{"formula": "fluorinated m-HfO2(001) with 7.6 bridging F/nm²", "case": "surface Hf atom (bonded to 4 O and 2 F, and to O of the adsorbate; 1.0 Å below the adsorbate-free surface's top heavy atom) beside reacted hexafluoroacetylacetone (enol) (split into C5HF6O2 (on Hf) and H (on O)), coverage = 0.95/nm2", "xc": "r²SCAN+rVV10", "remark": "one of several forms of this termination; the surface is metastable, as it has a lower form; other products may be lower", "shortest Hf-O bond distance [Å]": 1.94, "longest Hf–O bond length [Å]": 2.31, "shortest Hf-F bond distance [Å]": 2.10, "longest Hf–F bond length [Å]": 2.17, "bond length between surface Hf and adsorbate O [Å]": 2.16}